Computed values

When a surface Ta atom (bonded to H and 10 Ta, and to C and Si of the adsorbate; 0.2 Å above the adsorbate-free surface's top heavy atom) beside reacted SiHMe3 (split into C3H9Si (on Ta) and H (on Ta)) on adsorbate-free Ta(110) (surface coverage 0.81 nm⁻²) is calculated with r2SCAN ΔSCF on r2SCAN+rVV10 geometries (remark: its lab check passed, but had no case like this; other products may be lower), the Ta 4f7/2 binding energy (referenced to the Fermi level, calibrated to one measured line) is 22.10 eV, the Ta 4f7/2 core-level shift with respect to the substrate line is 0.54 eV, the Ta 4f7/2 CLS in the initial-state approximation, relative to the substrate peak is 0.63 eV and the final-state component of the Ta 4f7/2 CLS (referenced to the substrate line) is -0.09 eV. We ran GGA-PBEsol on V-doped anatase TiO2 (4 V on Ti sites and 1 Ti vacancy per 12 formula units) (fully optimized lattice, most stable atomic arrangement found) (remark: the same calculation in r2SCAN+rVV10 missed its lab check; these methods wrongly put other TiO2 phases below rutile) and found that its E − E_rutile is -49.1 meV per formula unit. When gaseous Mo(CO)(N2) (name: carbonyl(dinitrogen)molybdenum) is calculated with binary-encounter-Bethe (BEB) theory on G0W0 levels//ωB97X-D3(BJ) (remark: not checked against measurements; a ground state's spin is unsure), the Maxwellian EII rate coefficient at kT_e = 2 eV is 1.9e-15 m³/s, the Maxwellian EII rate coefficient at kT_e = 3 eV is 8.5e-15 m³/s, the Maxwellian EII rate coefficient at kT_e = 5 eV is 3.4e-14 m³/s and the Maxwellian EII rate coefficient at kT_e = 10 eV is 1.2e-13 m³/s. We ran r2SCAN ΔSCF on r2SCAN+rVV10 geometries on a surface Si atom (bonded to 3 Si, and to N of the adsorbate; 1.7 Å below the adsorbate-free surface's top heavy atom) beside reacted Al(NMe2)3 (turned into C6H18AlClN3 (with Cl from the slab, on Si)) on Si(100)-(2×1), with one Cl on each dimer atom (coverage 0.85 per nm²) (remark: its lab check passed, but had no case like this; other products may be lower) and found that its Si 2p3/2 CLS in the initial-state approximation, relative to the substrate peak is 0.70 eV. When Cd(i) diffusion in TiN (space group Fm-3m, cubic) is calculated with optB86b-vdW on r2SCAN geometries (remark: not checked against measurements), the barrier to long-range 3D migration is 0.50 eV and the transition-state solution energy of Cd, highest saddle, vs. elemental bulk Cd is 14.56 eV. When interstitial S in Co (space group Fm-3m) (ferromagnetic, most stable site, S next to 6 Co, S taken from H2S with release of H2) is calculated with r2SCAN on rescaled RPBE geometries (remark: not checked against measurements; this functional tends to overestimate metals' moments), the heat of solution without zero-point correction is 3.21 eV and the dissolution energy with RPBE zero-point correction is 3.15 eV. When Be on Ga's site in CuAu-I ordered InGaAs2 (space group P-4m2) (In and Ga in alternate (001) planes (the real alloy is mostly random), charge -1, atom: In with 4 As at 2.61 to 2.64 Å, 4.1 Å from the defect) is calculated with PBEsol ΔSCF on r2SCAN geometries (remark: such values missed their lab check, which had only other elements; one k-point can split like atoms by about 0.3 eV), the In 3d BE shift vs. pristine crystal is -0.23 eV. When Li(Zn)–Sn(In) in InGaZnO4 (space group P2/m, monoclinic) (ordered-cation cell, In site, coordination number 6 (O), d_avg = 2.19 Å, M = 2 μB (q = +2), M = 1 μB (q = +1)) is calculated with HSE (remark: the pair isn't bound at some charges; one charge would lose its carrier to a band; from an extrapolated curve; such values missed their lab check), the Franck–Condon energy EFC in final charge state +2, from the ground-state geometry of initial charge state +1 is 0.90 eV and the Huang–Rhys factor on the q = +2 potential energy surface, starting from the q = +1 structure is 27. We ran PBEsol ΔSCF on r2SCAN+rVV10 geometries on an N atom (bonded to 2 C and Ta, and to Hf of the surface; one of 2 alike) of intact adsorbed Ta(NMe2)5 on bare monoclinic-phase HfO2 (-111) substrate (surface coverage 0.76 nm⁻²) (remark: its lab check passed, but had no case like this; partly dissociated, with a bond stretched by over 18%) and found that its N 1s core-level binding energy (CLBE, from the surface's pre-adsorption vacuum level, aligned to one measured peak) is 402.98 eV. When an O atom (bonded to 3 Ga; to 4 Ga without the defect; 2.95 Å from the defect) at an O vacancy (charge 0; the missing O was bonded to 3 Ga; nearest metals Ga at 1.5 Å, Ga at 1.8 Å, Ga at 2.4 Å, Ga at 2.9 Å and In at 3.6 Å) in amorphous In-Ga oxide (In:Ga = 1:5) is calculated with HSE06 on r2SCAN geometries (remark: such values missed their lab check; a learned potential made the glass), the ¹⁷O quadrupolar coupling constant C_Q is -3.47 MHz. We ran HSE on Al(Ge)–N(Ge) in α-Ge (at the measured lattice, charge -1, spin 1/2, about Cs symmetry, nucleus: Ge with 4 Ge at 2.45 Å, 6.22 Å from the atom with the most spin) (remark: this charge is never the stable one; the isotropic part lacks core polarization) and found that its germanium-73 hyperfine tensor eigenvalue closest to zero is -9.26 MHz, its germanium-73 hyperfine tensor eigenvalue with the middle absolute value is -9.55 MHz and its principal component of A(⁷³Ge) with the largest absolute value is -12.2 MHz. When a Ga atom (bonded to 4 O; 3.51 Å from the defect) at interstitial H (charge -1; as a hydroxyl; nearest metals Ga at 2.4 Å, Zn at 2.7 Å, Ga at 2.8 Å, Ga at 3.0 Å and Ga at 3.0 Å) in amorphous oxide of Ga and Zn in the atomic ratio 2:1 is calculated with r²SCAN (remark: not checked against measurements; a learned potential made the glass; metals trap two of the electrons; without the cell's charged background, about 0.2 eV higher per unit of positive charge; with the core hole its sign may differ), the initial-state Ga 1s core-level shift (CLS) from the mean Ga binding energy in the defect-free film is -0.25 eV and the Ga 1s binding energy shift in the initial-state approximation, relative to the same atom without the defect is -0.11 eV.